Pd5Cu4 [I4/mmm] | GGA-PBEsol | bulk modulus B0 187 GPa
Al7P4Sb2As [P1] | GGA-PBEsol | bulk modulus B0 73 GPa
Ti3Ir2NiGa2Si [Amm2] | MACE-MPA-0 (machine-learned potential) | bulk modulus B0 148 GPa
Sr4Rh2Au2CN [I4/mmm] | HSE | bulk modulus B0 68 GPa
cubic CaSiO3 perovskite | rigid-ion Morse (force field) | bulk modulus B0 235 GPa; vs experiment: bulk modulus 236 GPa (cubic perovskite, 300 K, isothermal, third-order Birch-Murnaghan fit, P-V equation of state)
Cs2U2HfTiTe10 [P2/m] | PET-OMat-S (machine-learned potential) | bulk modulus B0 16 GPa
MgAl2Nb6C3 [Cm] | PET-OMAD-S (machine-learned potential) | bulk modulus B0 147 GPa
Ga2TeSe4 [I4/m] | r²SCAN | bulk modulus B0 22 GPa
LiLuTe2 [P-3m1] | PET-MAD-S 1.6 (machine-learned potential) | bulk modulus B0 35 GPa
BaCaP2 [P-6m2] | r²SCAN | bulk modulus B0 47 GPa
Sr2CuAsO [P21/m] | MACE-MPA-0 (machine-learned potential) | bulk modulus B0 54 GPa
Pb2Sb2O4ICl [Amm2] | MACE-MPA-0 (machine-learned potential) | bulk modulus B0 39 GPa